DFT results

MACE-MPA-0 (machine-learned potential) predicts that trigonal Mn$_{2}$Co$_{3}$Ge (space group #164) (at 6 GPa) has an elastic constant C$_{44}$ of 87.52 GPa, a Voigt-Reuss-Hill Poisson ratio ν$_{VRH}$ of 0.282, a polycrystalline longitudinal sound velocity of 6.288 km s⁻¹, a transverse sound velocity v$_{t}$ of the polycrystalline aggregate of 3.463 km s⁻¹ and a Debye temperature derived from elastic moduli of 509.4 K.

rev-vdW-DF2 predicts that monoclinic SbS$_{2}$ (space group #12) has a modulus of rigidity (Hill average) of 11.44 GPa, a Young's modulus (Voigt–Reuss–Hill average) of 29.55 GPa and a Voigt-Reuss-Hill Poisson ratio ν$_{VRH}$ of 0.291.

r2SCAN+D3(BJ)-ATM gives monoclinic C$_{13}$H$_{10}$N$_{4}$O$_{5}$ (space group #5) (remark: doubtful) a directionally averaged hole effective mass (harmonic mean) of 3.788 m_0.

DFT-PBEsol predicts that tetragonal Mn$_{2}$Mo$_{3}$Pt$_{2}$Ni$_{3}$ (space group #123) (+1% biaxial strain in the (110) plane) has a cell parameter a of 2.676 Å, a c of 18.63 Å, a calculated density of 12.01 g/cc, a mean nearest-neighbour (NN) spacing of 2.587 Å, a minimum first-shell coordination distance d$_{min}$ of Mo of 2.608 Å and a longest center-to-vertex distance in the Mo coordination polyhedron of 2.787 Å.

SG4 predicts that α-Ti (space group #194) (+6.75% shear strain between [0001] and [11-20]) (remark: doubtful: the average over energy may be far from the value at the Fermi level itself, and can even change the other way) has a DOS near E$_{F}$ (about ±0.2 eV) of 1.153 states/eV per atom.

r2SCAN+D3(BJ)-ATM predicts that ScAuIn5 (space group P4/mmm) has a DOS near E$_{F}$ (about ±0.2 eV) of 0.389 states/eV per atom.

TASK predicts that trigonal Mg$_{2}$NiO$_{3}$ (space group #164) has an electron effective mass m* of 2.04 m_0.

DFT (LDA) predicts that tetragonal CdSn$_{4}$Se$_{5}$ (space group #139) has a DOS near E$_{F}$ (about ±0.2 eV) of 0.051 states/eV per atom.